Calculated properties

| Compound | System | Method | Remark | Result |
|---|---|---|---|---|
| monoclinic hafnium oxide | phosphorus incorporated on the oxygen sublattice, on the O site with 4 Hf neighbours at a mean 2.20 Å, net spin 0 μB at charge +5 and 1 μB at charge +4, in a metastable form at charge +5 | HSE06 + one-dimensional multiphonon theory | it has rearranged away from the named sites; one charge is never the lowest (negative U); an unsure charge correction; the carrier moves to other atoms on the way, and a lower barrier may exist; one vibration describes it poorly; other routes probably dominate; depends on where the coupling is taken; such values missed their lab check badly, and real capture can be far faster | direct multiphonon capture cross-section at 300 K (electron capture at charge +5) 1e-17 cm²; direct multiphonon capture cross-section at 150 K (electron capture at charge +5) 1.2e-17 cm²; direct multiphonon capture cross-section at 450 K (electron capture at charge +5) 1.6e-17 cm²; direct multiphonon capture coefficient at 300 K (electron capture at charge +5) 9.4e-11 cm³/s; activation energy of the capture cross-section near 300 K (electron capture at charge +5) 0.01 eV |
| amorphous InGaZnO4 of low density (4.75 g/cm³) | O atom (neighbours Ga at 1.83 Å (which has 4 O), Zn at 2.00 Å (4 O), In at 2.08 Å (5 O)), defect-free, quenched sample 1, 1 eV broadening, energy scale calibrated to ZnO's measured peak | r2SCAN with half a core hole | not checked against measurements; a learned potential made the glass | peak cross-section of the O K-edge absorption (1st of 3 peaks) 1.10 Mb; peak cross-section of the O K-edge absorption (2nd of 3 peaks) 0.79 Mb; peak cross-section of the O K-edge absorption (3rd of 3 peaks) 0.50 Mb |
| AlCl3 adsorbate on a clean bixbyite Y2O3(111) slab | coverage 0.52 per nm², intact | rev-vdW-DF2//r2SCAN+rVV10 | not checked against measurements; counts from the monomer, though the vapour can be largely dimers; at best metastable, as a reacted form is lower in r2SCAN+rVV10 | adsorption energy (negative if bound) -3.70 eV |
| amorphous SiO2 with 4.1 OH per nm² | tricarbonyl(cycloheptatriene)molybdenum adsorbed on a full inhibitor layer of acetic acid (bound by AcOH + OH* → C2H3O2* + H2O; 3.4 per nm²), 1.45 nm² cell | ωB97M-V//r2SCAN+rVV10 | not checked against measurements; one patch of a glass that a learned potential made; the slab has a lower form | molecular adsorption energy (negative if bound) -0.81 eV |
| amorphous oxide of Ga and Zn in the atomic ratio 2:1 | O atom (bonded to 2 Ga and 2 Zn; 2.68 Å from the defect) at interstitial H (charge -1; as a hydroxyl; nearest metals Zn at 2.4 Å, Zn at 2.5 Å, Zn at 2.6 Å, Zn at 2.8 Å and Ga at 2.8 Å) | r²SCAN | such values missed their lab check; a learned potential made the glass; metals trap two of the electrons, and in HSE06 such forms are almost never as stable as charge +1; includes a lasting rearrangement of the glass | quadrupole coupling C_Q of ¹⁷O -3.72 MHz; field-gradient asymmetry η 0.47 |
| oxidative attack of H2O2 on the Si–Si bond of Si(SiH3)(OH)F–SiH3 (a cluster representing silicon) in water | 3 further explicit waters, etchant at 1 mol/L, multistep oxidation | ωB97M-V/C-PCM//B3LYP-D4 | this method missed its lab check; the change with temperature is unreliable | log10 of the Eyring rate per bond in s⁻¹ (80 °C, 1 mol/L of etchant) -2.3 |
| bare Ru(0001) | ordered monolayer of the sulfonic acid C12H26O3S (R-SO3H → RSO3* + ½ H2, R = dodecyl), 3.97 molecules per nm², 1 per cell | BEEF-vdW on rev-vdW-DF2 geometries | not checked against measurements | reaction energy per molecule (from the uncoated surface and the gas, negative if favourable) -2.12 eV; work function of the uncoated surface 5.23 eV |
| Si(001)-2×1 with adsorbed H on all spectator sites | band of the wag of SiH2 bonded to C and Cl (one mode per cell) at the reacting site after the step SiH2Cl2(g) → SiH2Cl* + Cl* (at the two atoms of one dimer (bare Si and bare C)), 2.4 nm² cell | r2SCAN+rVV10 | not checked against measurements; this method's intensities are noisy on Si and Ge, and weak ones by twofold or more; the product may have lower forms | infrared intensity (per cell, field normal to the surface) 78 km/mol |
| bare molybdenum(110) | Si(NCO)4 adsorbed, 1.12 nm² cell | r2SCAN+rVV10 | - | change in the cell's dipole moment on adsorption (positive if its positive end points outward) -0.26 e Å; change in work function on adsorption 0.37 eV; zero-point correction to the adsorption energy -0.13 eV; harmonic entropy of adsorption (250 °C, 1 bar) -311 J/(mol K) |
| w-AlN:Y with Y at 16.7% of cation sites | stress-free, one quasi-random Al40Y8N48 cell | DFT-LDA | the same calculation in r2SCAN+rVV10 missed its lab check | electromechanical coupling kt² 11.8 % |
| fourth transition state in the aqueous cleavage of the Si-N bond of Si(NH2)3-NHSiH3 (a cluster model of silicon nitride) by HF | 3 further explicit waters, etchant at 1 mol/L, associative path; at this point: Si-N breaks | ωB97M-V/SMD//B3LYP-D4 | - | Si-N Wiberg bond order (bond to the leaving group) 0.17; intrinsic atomic orbital charge on the central Si 1.82 e; intrinsic atomic orbital charge on the leaving N -1.00 e |
| bixbyite indium oxide | nitrogen incorporated on the oxygen sublattice adjacent to hydrogen at an interstitial site, in its lowest form at each charge | HSE | the pair may not be bound; not checked against measurements | relaxation volume (charge +3, Fermi level at the valence band top) 13.9 Å³; relaxation volume (charge +3, Fermi level at the conduction band bottom) 31.8 Å³ |